{"formula": "Rb2Np3O14Te2", "sg": "P-1, No. 2", "xc": "hybrid DFT (HSE06)", "theoretical E_gap [eV]": 3.37}
{"formula": "Mo5Bi14O36", "sg": "C2, No. 5", "xc": "hybrid DFT (HSE06)", "theoretical E_gap [eV]": 3.64}
{"formula": "LaRh6Ge3Sb", "sg": "P-6m2", "xc": "hybrid DFT (HSE06)", "theoretical E_gap [eV]": 0.00}
{"formula": "AgCsS", "sg": "Cmcm, No. 63", "xc": "r2SCAN+rVV10", "theoretical E_gap [eV]": 2.31}
{"formula": "NpPb2Ag2O6", "sg": "C2/m, No. 12", "xc": "hybrid DFT (HSE06)", "theoretical E_gap [eV]": 2.95}
{"formula": "NaCu4O9P2Cl", "sg": "P21/c, No. 14", "xc": "hybrid DFT (HSE06)", "theoretical E_gap [eV]": 3.44}
{"formula": "Mn2S3", "sg": "C2/m, No. 12", "xc": "hybrid DFT (HSE06)", "theoretical E_gap [eV]": 0.00}
{"formula": "GaNi2LaSi", "sg": "P4/nmm, No. 129", "xc": "DFT (r2SCAN)", "theoretical E_gap [eV]": 0.00}
{"formula": "Tl5NpS4", "sg": "C2/m", "xc": "hybrid DFT (HSE06)", "theoretical E_gap [eV]": 0.26}
{"formula": "Cs2AgSrF6", "sg": "I4/mmm", "xc": "hybrid DFT (HSE06)", "theoretical E_gap [eV]": 2.63}
{"formula": "Ga5Rh6Ta", "sg": "Cmmm, No. 65", "xc": "DFT (r2SCAN)", "theoretical E_gap [eV]": 0.00}
{"formula": "NpCsSiS4", "sg": "P-1, No. 2", "xc": "hybrid DFT (HSE06)", "theoretical E_gap [eV]": 3.16}
{"formula": "LiRhS4", "sg": "P21/c", "xc": "hybrid DFT (HSE06)", "theoretical E_gap [eV]": 0.52}
{"formula": "CuRaNaF6", "sg": "P312, No. 149", "xc": "hybrid DFT (HSE06)", "theoretical E_gap [eV]": 4.22}
{"formula": "CdSr2BaBr8", "sg": "P2/m, No. 10", "xc": "hybrid DFT (HSE06)", "theoretical E_gap [eV]": 4.40}
{"formula": "Nb3TeI3Cl4", "sg": "P3m1, No. 156", "xc": "hybrid DFT (HSE06)", "theoretical E_gap [eV]": 1.57}
{"formula": "BiIn2CrS6", "sg": "P21/m", "xc": "hybrid DFT (HSE06)", "theoretical E_gap [eV]": 0.00}
{"formula": "IrMn3Zr4", "sg": "P2/m, No. 10", "xc": "DFT (r2SCAN)", "theoretical E_gap [eV]": 0.00}
{"formula": "ZnGdKSe3", "sg": "Cmcm, No. 63", "xc": "hybrid DFT (HSE06)", "theoretical E_gap [eV]": 3.00}
{"formula": "Pr2Nd2NBr2Cl3", "sg": "C2/m", "xc": "hybrid DFT (HSE06)", "remark": "4f levels left out", "theoretical E_gap [eV]": 0.00}
{"formula": "MnCa2NaCl8", "sg": "P2/m, No. 10", "xc": "hybrid DFT (HSE06)", "theoretical E_gap [eV]": 2.14}
{"formula": "Sr3Bi2", "sg": "R-3", "xc": "r2SCAN+rVV10", "theoretical E_gap [eV]": 0.00}
{"formula": "AuSBr", "sg": "P21/c, No. 14", "xc": "hybrid DFT (HSE06)", "theoretical E_gap [eV]": 1.87}
{"formula": "C9H11BrN2O4", "sg": "P21", "xc": "hybrid DFT (HSE06)", "theoretical E_gap [eV]": 4.06}